hexagonal Mg3YZn3 (space group P6_3/m), neutral Mg on the Y site (MgY), 28-atom supercell, referenced to the pure elements | HSE06 (remark: doubtful: it includes the strain energy of another functional's geometry) | formation energy 0.99 eV
Zr4O (space group Pm-3m), neutral Zr vacancy (14-fold site), 40-atom cell, O-rich | SCAN+rVV10 (remark: doubtful: it includes the strain energy of another functional's geometry) | formation energy 1.08 eV
hexagonal CuGeNi6 (space group P-6m2), neutral Ni vacancy defect (VNi) (site 2 of 2), 24-atom supercell, referenced to the pure elements | r2SCAN (remark: doubtful: it includes the strain energy of another functional's geometry) | formation energy 1.06 eV
NaCl-type HK, neutral K interstitial (K_i), 32-atom supercell, H-rich conditions | MACE-MPA-0 (machine-learned potential) | formation energy 1.91 eV
PtAu5Cu6 (space group Immm), neutral Cu vacancy (next to 7 Au, 4 Cu and 1 Pt), 36-atom cell, from the pure elements | r2SCAN | formation energy 0.58 eV
CsYCdBr6 (space group P312), neutral Li interstitial, 27-atom cell, from the pure elements | TPSS (remark: doubtful: it includes the strain energy of another functional's geometry) | formation energy -0.27 eV
tetragonal Al5Ni4Ru (space group P4/m), neutral Ru on the Ni site (RuNi), 30-atom supercell, referenced to the pure elements | TM (remark: doubtful: it includes the strain energy of another functional's geometry) | formation energy -0.12 eV
cubic AuIrV6 (space group Pm-3), neutral B interstitial (B_i), 32-atom supercell, referenced to the pure elements | r2SCAN | formation energy 1.70 eV
monoclinic Al4LaSc (space group C2/m), neutral Sc on the La site (ScLa), 36-atom supercell, referenced to the pure elements | r2SCAN | formation energy -0.01 eV
rhombohedral CGe6Si7 (space group R3), neutral F interstitial (F_i), 28-atom supercell, referenced to the pure elements | PBEsol | formation energy -1.79 eV
monoclinic AuGaOY4 (space group P2_1/m), neutral Y vacancy defect (VY) (next to 1 Au and 1 O), 28-atom supercell, referenced to the pure elements | vdW-DF-C09 (remark: doubtful: it includes the strain energy of another functional's geometry) | formation energy 3.32 eV
trigonal CSi5 (space group P-3m1), neutral C vacancy defect (VC), 36-atom supercell, Si-rich conditions | r2SCAN | formation energy 1.52 eV
NbRu2Fe (space group P4/mmm), neutral Nb vacancy, 32-atom cell, from the pure elements | PBEsol | formation energy 3.14 eV
monoclinic CdMg2O6Zn3 (space group Pm), neutral Mg vacancy defect (VMg) (site 1 of 2), 24-atom supercell, referenced to the pure elements | HSE06 (remark: doubtful: it includes the strain energy of another functional's geometry) | formation energy 9.30 eV
cubic LaPd7 (space group Fm-3m), neutral La interstitial (La_i), 32-atom supercell, Pd-rich conditions | r2SCAN (remark: doubtful) | formation energy 5.50 eV
tetragonal MnPt2Zr (space group P4/mmm), neutral Mn vacancy defect (VMn), 32-atom supercell, referenced to the pure elements | r2SCAN | formation energy 1.09 eV
orthorhombic AgCu4Ti3 (space group Pmm2), neutral Ti vacancy defect (VTi) (next to 2 Ag, 7 Cu and 3 Ti), 32-atom supercell, referenced to the pure elements | r2SCAN | formation energy 1.45 eV
monoclinic CsTe2Ti (space group C2/c), neutral Ti vacancy defect (VTi), 32-atom supercell, referenced to the pure elements | r2SCAN | formation energy 2.58 eV
trigonal Al3AsN2 (space group P3m1), neutral As vacancy defect (VAs) (site 2 of 2), 48-atom supercell, referenced to the pure elements | r²SCAN+SOC (remark: doubtful: it includes the strain energy of another functional's geometry) | formation energy -0.29 eV
tetragonal Ag4Se5Sn (space group I4/m), neutral Ag vacancy defect (VAg), 40-atom supercell, referenced to the pure elements | HSE06 (remark: doubtful: it includes the strain energy of another functional's geometry) | formation energy 0.80 eV
monoclinic LaO6Sr2Ta (space group P2_1/c), neutral O vacancy defect (VO) (site 1 of 3), 40-atom supercell, referenced to the pure elements | r²SCAN+D3(BJ)-ATM (remark: doubtful: it includes the strain energy of another functional's geometry) | formation energy 7.01 eV
cubic GeLiLuPd (space group F-43m), neutral Li on the Ge site (LiGe), 32-atom supercell, referenced to the pure elements | r2SCAN | formation energy 2.30 eV
Cs2NaScH6 (space group Fm-3m), neutral Na-on-Sc antisite, 40-atom cell, from the pure elements | PBEsol | formation energy 5.56 eV
tetragonal ordered Sn0.25Si0.25Ge0.5 (space group P-4m2), neutral Sn on the Si site (SnSi), 32-atom supercell, referenced to the pure elements | r²SCAN+rVV10 | formation energy -0.02 eV
monoclinic As2BaO8Pt (space group C2/m), neutral O vacancy defect (VO) (site 2 of 3), 36-atom supercell, referenced to the pure elements | HSE06 | formation energy 2.02 eV
CaAgBi (space group Cmc21), neutral Ag vacancy, 24-atom cell, from the pure elements | PBEsol | formation energy 0.23 eV
tetragonal AgAl9CuTi (space group P4mm), neutral Ag on the Al site (AgAl) (next to 8 Al and 4 Ti), 24-atom supercell, referenced to the pure elements | PBEsol | formation energy 0.51 eV
trigonal In2Mg7 (space group P-31m), neutral Mg on the In site (MgIn), 27-atom supercell, In-rich conditions | MS2 (remark: doubtful: it includes the strain energy of another functional's geometry) | formation energy 0.19 eV
monoclinic In5Te6 (space group C2/m), neutral C interstitial (C_i), 33-atom supercell, In-rich conditions | PBEsol | formation energy 3.42 eV
monoclinic Mg3S2Se (space group Cc), neutral Mg vacancy defect (VMg) (site 2 of 3), 72-atom supercell, referenced to the pure elements | HSE06 (remark: doubtful: it includes the strain energy of another functional's geometry) | formation energy 6.62 eV
Hg2ZnSe3 (space group P3m1), neutral Hg vacancy (site 1 of 2), 24-atom cell, from the pure elements | r2SCAN | formation energy 1.98 eV
Ta4Al3 (space group P6/mmm), neutral Ta-on-Al antisite, 28-atom cell, Al-rich | PET-OMAD-S (machine-learned potential) | formation energy 1.52 eV